Computed values

crystal & symmetry & case & method & remark & result \\
\hline
RbCrVCl6 & P312 & (11-20) surface, 6.2 Å film & PBEsol & - & net magnetic moment μ 0.67 μB/atom \\
Mg2Cd3Se2Te3 & I-4m2 & (100) surface, 4.5 Å film & r2SCAN & - & calculated bandgap energy 2.30 eV \\
Ba$_{3}$Lu$_{2}$O$_{6}$ & I4/mmm & - & MACE-MPA-0+D3(BJ) (machine-learned potential) & - & average volume per atom 18.0 Å³/atom \\
SrThCl6 & R-3 & (10-10) surface, 5.9 Å film & PBEsol & - & surface energy γ 0.06 J/m^2 \\
W3MoC4 & - & (100) film, about 7 Å thick ({11-20} on the underlying hexagonal axes), with Nb for the outermost Mo & mBEEF & doubtful & density of states N(E) averaged over approximately E$_{F}$ ± 0.2 eV 0.420 states/eV per atom \\
stannite CCdTS & - & substitutional Ag on the Cu site (Ag$_{\mathrm{Cu}}$), 1 in 8 & evGW@r2SCAN & - & calculated HOMO-LUMO energy gap ΔE$_{HL}$ 0.269 eV \\
Ti$_{5}$CuSb$_{2}$ & C2/c & substitutional Li on the Cu site (Li$_{\mathrm{Cu}}$), 1 in 4 & PBEsol & - & density of states N(E) averaged over approximately E$_{F}$ ± 0.4 eV 1.180 states/eV per atom \\
CoGa$_{2}$ & Cmcm & - & PET-OMat-S (machine-learned potential) & - & bulk modulus B 125 GPa \\